Compound, Symmetry, Theory, Remark, E_form [eV per atom]
AlIrTiBe, "F-43m, No. 216", DFT-PBEsol, -, -0.66
Ag3ClI2, "Imm2, No. 44", DFT-r2SCAN, -, -0.47
Cu4La2P3, "I-4m2, No. 119", optB86b-vdW, doubtful: it includes the strain energy of another functional's geometry, -0.70
AlSH, "P-6m2, No. 187", PET-OMAD-S (machine-learned potential), -, -0.28
PbCd6S3Te4, "R3m, No. 160", DFT-r2SCAN, -, -0.57
Al4Co8WNb3, "Pm-3m, No. 221", MACE-MPA-0 (machine-learned potential), -, -0.35
C4O2Se4, P21/c, DFT (LDA), doubtful: it includes the strain energy of another functional's geometry, 0.06
La2STeH2, "P-3m1, No. 164", DFT-HSE06, -, -1.62
TlRbLa2O4, P-6m2, DFT-PBEsol, -, -2.50
HfAg2SeO6, "Fm-3m, No. 225", DFT-HSE06, doubtful: two programs disagree under PBEsol, -1.24
CdPb3S4, "Pmm2, No. 25", DFT-r2SCAN, -, -0.65
Co9Zr2Hf, "R-3m, No. 166", DFT-PBEsol, -, -0.29
Ba4Co, Pm-3m, DFT (LDA), doubtful: it includes the strain energy of another functional's geometry, 0.28
Ru2ZrSi3, "I4/mmm, No. 139", MACE-MPA-0 (machine-learned potential), -, -0.57
Hg2SnPbSe4, "R3m, No. 160", DFT-PBEsol, -, -0.30
CrTaTi4B4, "P3m1, No. 156", DFT-HSE06, doubtful, -0.18
C8H6CrO4, "P-1, No. 2", rVV10, -, -0.43
Bi2AlSr, "P4/mmm, No. 123", r²SCAN+SOC, -, -0.30
BaRuN3, Cmcm, DFT-r2SCAN, doubtful, -0.40
Ba2GeF8, "C2/m, No. 12", DFT-r2SCAN, -, -3.55
Ga5In3P6As2, "R3m, No. 160", DFT-r2SCAN, doubtful: it includes the strain energy of another functional's geometry, -0.41
HfSn4Se10, P-3m1, r²SCAN+D3(BJ), -, -0.66
Li3NaK8As4, "Imm2, No. 44", PET-MAD-S 1.6 (machine-learned potential), -, -0.55
InSbSTe2, "Imm2, No. 44", DFT-r2SCAN, doubtful: it relaxed to a cell whose proportions differ from the given one's by over 8%, -0.13